First-principles data

| compound | space group | system | functional | result |
|---|---|---|---|---|
| PbGe3 | R3m | - | HSE06 | density of states within about 0.2 eV of the Fermi level 0.076 states/eV per atom |
| TaTi2W2Mo | Amm2 | - | r2SCAN+SOC | density of states within about 0.2 eV of the Fermi level 0.985 states/eV per atom |
| CoPt2NiSi2 | R3m | +1.5% equibiaxial strain in (0001), other strain components zero | PBEsol | density of states within about 0.2 eV of the Fermi level 0.351 states/eV per atom; energy relative to the unstrained cell 9.446 meV/atom; mean in-plane stress, positive in tension 7.155 GPa |
| ε-TaN | P-62m | +1.6% equibiaxial strain in (0001), other strain components zero | HISS+SOC | density of states within about 0.2 eV of the Fermi level 0.064 states/eV per atom; energy relative to the unstrained cell 14.86 meV/atom; mean in-plane stress, positive in tension 12.93 GPa |
| V2Ag2C | R-3m | - | rMS-RPBEl | density of states within about 0.2 eV of the Fermi level 0.737 states/eV per atom |
| TaVMoRu | P4mm | under biaxial strain of +0.5% in the (100) plane | r²SCAN | density of states within about 0.2 eV of the Fermi level 0.378 states/eV per atom; mean Fermi velocity 3.962 10⁵ m/s; energy relative to the unstrained cell 1.233 meV/atom; mean in-plane stress, positive in tension 2.535 GPa |
| RhNi2Mg3 | P4/mmm | - | HSE06 | density of states within about 0.2 eV of the Fermi level 0.241 states/eV per atom |
| TaSi3C4 | P3m1 | - | r2SCAN+SOC | density of states within about 0.2 eV of the Fermi level 0.279 states/eV per atom |
| CaTiPt2Ge | I-4m2 | - | optPBE-vdW | density of states within about 0.2 eV of the Fermi level 0.748 states/eV per atom |
| ZrRhPdAu | Pmmm | - | LDA | density of states within about 0.2 eV of the Fermi level 0.173 states/eV per atom; mean Fermi velocity 3.913 10⁵ m/s |
| Ga2AlN2As | Imm2 | - | mBEEF | density of states within about 0.2 eV of the Fermi level 0.028 states/eV per atom |
| Co2Si | P-62m | - | revTPSS | density of states within about 0.2 eV of the Fermi level 0.594 states/eV per atom; spin polarisation near the Fermi level -44.01 %; largest spin moment on one atom 1.204 μB |
| TiVW | I4mm | - | WC | density of states within about 0.2 eV of the Fermi level 1.456 states/eV per atom; mean Fermi velocity 3.038 10⁵ m/s |
| CaRu2SiP | I4mm | on the lattice of SrRu2SiP | AM05 | density of states within about 0.2 eV of the Fermi level 0.509 states/eV per atom |
| Pb3HgTe4 | P4/mmm | - | r²SCAN | density of states within about 0.2 eV of the Fermi level 0.362 states/eV per atom |
| AlAu3 | Pm-3m | - | PBEsol | density of states within about 0.2 eV of the Fermi level 0.324 states/eV per atom; mean Fermi velocity 10.80 10⁵ m/s |